Formula	Symmetry	Case	Method	Largest local spin magnetic moment μ_spin [μ_B]
ferrous pseudobrookite (FeTi2O5)	-	(001) facet, film 5.0 angstroms in thickness	HSE06 hybrid DFT	3.531
monoclinic VSnSe4	C2/m	-	HSE06+D3(BJ)	1.469